According to r2SCAN, an O atom (neighbours Ga at 1.80 Å (which has 3 O), Zn at 2.10 Å (4 O), In at 2.32 Å (6 O), In at 2.34 Å (6 O); 2.58 Å from the defect) at an O vacancy (charge +1; the missing O was bonded to 1 In, 1 Ga and 2 Zn; nearest metals Ga at 1.7 Å, Zn at 1.8 Å, Zn at 2.0 Å, In at 2.6 Å and Zn at 3.3 Å) in amorphous oxide with a metal composition of In:Ga:Zn = 5:1:6 (remark: a learned potential made the glass; this form is never the stable one in HSE06) has an atomic s spin population ρs in the PAW sphere of 0.003 electrons and an on-site p spin magnetisation within the PAW radius of 0.051 electrons.
At the HSE06 on r²SCAN geometries level, a Ga atom (neighbours O at 1.89, 1.93, 1.96, 1.96 and 2.00 Å; nearest metal Ga at 2.89 Å; 5.22 Å from the defect) at an O vacancy holding two H (charge +1; as one H on metal and a hydroxyl; the missing O was bonded to 3 Ga; nearest metals Ga at 2.0 Å, Ga at 2.2 Å, Ga at 2.6 Å, Ga at 2.7 Å and Ga at 2.9 Å) in non-crystalline Ga2O3 (remark: a learned potential made the glass; this form is never the stable one in HSE06) shows an atomic s spin population ρs in the PAW sphere of 0.004 electrons, an on-site p spin magnetisation within the PAW radius of 0.004 electrons and an atomic d spin population ρd within the PAW radius of 0.002 electrons.
At the r2SCAN level, an O atom (neighbours Ga at 1.85 Å (which has 4 O), Ga at 1.86 Å (3 O), Zn at 2.02 Å (4 O); 3.07 Å from the defect) at an O vacancy (charge +1; the missing O was bonded to 3 Ga; nearest metals Ga at 1.7 Å, Ga at 2.7 Å, Ga at 3.2 Å, Zn at 3.3 Å and Zn at 3.4 Å) in amorphous oxide with a metal composition of In:Ga:Zn = 1:2:1 (remark: a learned potential made the glass; this form is never the stable one in HSE06) shows an atomic s spin population ρs in the PAW sphere of 0.007 electrons and an on-site p spin magnetisation within the PAW radius of 0.062 electrons.
At the LAK on r²SCAN geometries level, an O atom (neighbours Zn at 2.05 Å (which has 5 O), In at 2.10 Å (5 O), Zn at 2.14 Å (6 O), In at 2.45 Å (5 O); 2.91 Å from the defect) at an O vacancy (charge +1; the missing O was bonded to 3 In; nearest metals In at 1.8 Å, In at 2.3 Å, In at 2.4 Å, Ga at 2.9 Å and Ga at 3.5 Å) in a-InGaZnO4 model prepared by cooling at 3 K/ps (remark: a learned potential made the glass; it may ionize in a larger cell; this form is never the stable one in HSE06) shows an atomic s spin population ρs in the PAW sphere of 0.010 electrons and an on-site p spin magnetisation within the PAW radius of 0.079 electrons.